DFT results

Li5CuO4 (space group C2/m, No. 12), neutral copper-site vacancy (VCu), 40-atom cell, from the pure elements by vdW-DF-cx (remark: doubtful: it includes the strain energy of another functional's geometry) => formation energy E_f 5.36 eV
CaAg2IrF8 (space group P2/m, No. 10), neutral hydrogen in an interstitial position (H(i)), 36-atom cell, from the pure elements by HSE (remark: doubtful: it includes the strain energy of another functional's geometry) => formation energy E_f 1.41 eV
In8N3As5 (space group Pmm2, No. 25), neutral indium-on-arsenic antisite (InAs) (site 2 of 3), 32-atom cell, from the pure elements by HSE (remark: doubtful: it includes the strain energy of another functional's geometry) => formation energy E_f 2.21 eV
Sn4SeTe3 (space group Cmmm, No. 65), neutral selenium-site vacancy (VSe), 32-atom cell, from the pure elements by r²SCAN+SOC => formation energy E_f 2.43 eV
Sr2GaAl7 (space group P-4m2, No. 115), neutral aluminum-on-gallium antisite (AlGa), 40-atom cell, from the pure elements by optB88-vdW (remark: doubtful: it includes the strain energy of another functional's geometry) => formation energy E_f 0.10 eV
ScZrIrAg (space group F-43m), neutral Zr-on-Ag antisite, 32-atom cell, from the pure elements by r²SCAN => formation energy E_f 0.62 eV
W3Mo (space group C2/m, No. 12), neutral tungsten-site vacancy (VW) (site 2 of 3), 32-atom cell, Mo-rich by r²SCAN (remark: doubtful) => formation energy E_f 3.47 eV
Mg3MoO6 (space group R3, No. 146), neutral magnesium-on-molybdenum antisite (MgMo), 70-atom cell, from the pure elements by HSE (remark: doubtful: it includes the strain energy of another functional's geometry) => formation energy E_f 9.09 eV
Ag12Ga3Sn (space group P4/mmm), neutral Ag vacancy (site 2 of 5), 32-atom cell, from the pure elements by BEEF-vdW (remark: doubtful: it includes the strain energy of another functional's geometry) => formation energy E_f 0.27 eV
Li3LuBr6 (space group C2, No. 5), neutral lutetium-site vacancy (VLu), 50-atom cell, from the pure elements by r²SCAN => formation energy E_f 11.20 eV
Au3Ag12In (space group P4/mmm, No. 123), neutral gold-site vacancy (VAu) (site 1 of 2), 32-atom cell, from the pure elements by MS-B86bl (remark: doubtful: it includes the strain energy of another functional's geometry) => formation energy E_f 1.08 eV
Ga3AlAs4 (space group R3m, No. 160), neutral aluminum-site vacancy (VAl) (site 1 of 2), 48-atom cell, from the pure elements by GGA-PBEsol (remark: doubtful) => formation energy E_f 3.59 eV
Ga3PAsSb (space group P1), neutral P vacancy (site 1 of 2), 24-atom cell, from the pure elements by r²SCAN+D4 (remark: doubtful: it includes the strain energy of another functional's geometry) => formation energy E_f 3.50 eV
Cd3STe2 (space group P3m1, No. 156), neutral cadmium-site vacancy (VCd) (site 5 of 6), 48-atom cell, from the pure elements by r²SCAN+SOC (remark: doubtful: it includes the strain energy of another functional's geometry) => formation energy E_f 2.54 eV
TlSbO3 (space group R-3, No. 148), neutral native antimony interstitial (Sb(i)), 30-atom cell, from the pure elements by HSE (remark: doubtful: it includes the strain energy of another functional's geometry) => formation energy E_f 3.25 eV
Ir2ZnAl (space group P4/mmm), neutral Al-on-Zn antisite, 32-atom cell, from the pure elements by TM (remark: doubtful: it includes the strain energy of another functional's geometry) => formation energy E_f -1.65 eV
NbMo11Al4 (space group Amm2, No. 38), neutral molybdenum-site vacancy (VMo) (site 5 of 6), 32-atom cell, from the pure elements by r²SCAN+SOC (remark: doubtful: it includes the strain energy of another functional's geometry) => formation energy E_f 3.88 eV
ZrTa3C4 (space group I4/mmm, No. 139), neutral zirconium-on-tantalum antisite (ZrTa) (site 2 of 2), 40-atom cell, from the pure elements by PET-MAD-S 1.6 (machine-learned potential) => formation energy E_f -0.83 eV
Sr2CoCuP2 (space group P-6m2, No. 187), neutral strontium-site vacancy (VSr), 24-atom cell, from the pure elements by optB88-vdW (remark: doubtful: it includes the strain energy of another functional's geometry) => formation energy E_f 3.51 eV
La2YIn3Te6 (space group C2/m, No. 12), neutral tellurium-on-indium antisite (TeIn) (site 1 of 2), 36-atom cell, from the pure elements by PET-OMat-S (machine-learned potential) => formation energy E_f 0.97 eV
RuRh2NiAl4 (space group P4mm, No. 99), neutral aluminum-site vacancy (VAl) (next to 6 Al, 4 Rh and 4 Ru), 32-atom cell, from the pure elements by PET-MAD-S 1.6 (machine-learned potential) => formation energy E_f 3.81 eV
CoMoP2 (space group P63/mmc), neutral Co vacancy, 32-atom cell, from the pure elements by rMS-RPBEl (remark: doubtful: it includes the strain energy of another functional's geometry) => formation energy E_f 1.16 eV
HfIrGa5 (space group P4/mmm, No. 123), neutral gallium-on-iridium antisite (GaIr), 28-atom cell, from the pure elements by GGA-PBEsol => formation energy E_f 2.59 eV
Pb4F7I (space group Cmcm, No. 63), neutral lead-site vacancy (VPb) (11-fold site), 24-atom cell, from the pure elements by AM05 (remark: doubtful: it includes the strain energy of another functional's geometry) => formation energy E_f 6.15 eV